{"formula": "ordered Hg₀.₅Zn₀.₅Te", "sg": "I4̄2d", "xc": "r2SCAN meta-GGA", "cell volume per atom [Å^3/atom]": 31.8}
{"formula": "MgInGaTe2Se2", "sg": "P1", "xc": "r2SCAN+rVV10", "bulk elastic modulus [GPa]": 33}
{"formula": "Be5 N6 Si2", "sg": "C2/c", "xc": "r2SCAN meta-GGA", "net magnetization [μB/atom]": 0.00}
{"formula": "fluorite-type PtSn₂", "xc": "r2SCAN meta-GGA", "net magnetization [μB/atom]": 0.00}
{"formula": "Ga3 Se7 W2", "sg": "P6̄", "xc": "HSE06+D3", "calculated direct gap Eg^dir [eV]": 1.91, "calculated band gap in the presence of spin-orbit coupling [eV]": 1.53, "D_calc [g/cm3]": 7.07, "energy relative to the most stable decomposition products [meV per atom]": 29}
{"formula": "In1 Sb1 Te3", "sg": "R3m", "xc": "r2SCAN+rVV10", "shear modulus of elasticity [GPa]": 11, "tensile modulus [GPa]": 29}
{"formula": "N5 Nd4 Ta1", "sg": "C2/m", "xc": "r2SCAN meta-GGA", "absolute reflectance anisotropy between polarizations at 555 nm [points]": 8}
{"formula": "(311̄)-oriented ordered Hf₀.₅Ti₀.₅Nb₂O₄N₂ surface", "sg": "Pc", "xc": "r2SCAN meta-GGA", "γ_surf [J m-2]": 1.30}
{"formula": "guyanaite (CrO(OH))", "sg": "Pmn2₁", "xc": "r2SCAN+U", "D_calc [g/cm3]": 4.51, "expt.": "CrO(OH) (bracewellite, Pnma): density = 4.47 g/cm³ (single crystal)"}
{"formula": "(010)-oriented As1 Ge2 In1 surface", "sg": "Pmn2₁", "xc": "r2SCAN+rVV10", "valence band maximum below the vacuum level [eV]": 4.46}
{"formula": "B2 Ni1 Y1", "sg": "Pnma", "case": "spin-orbit: if heavy", "xc": "anisotropic Eliashberg theory in r2SCAN", "Tc (anisotropic Eliashberg, r2SCAN, any SOC correction included) [K]": 3.9}
{"formula": "Cd1 Dy1 Ni4", "sg": "F4̄3m", "xc": "r2SCAN meta-GGA", "shear modulus of elasticity [GPa]": 69, "tensile modulus [GPa]": 179}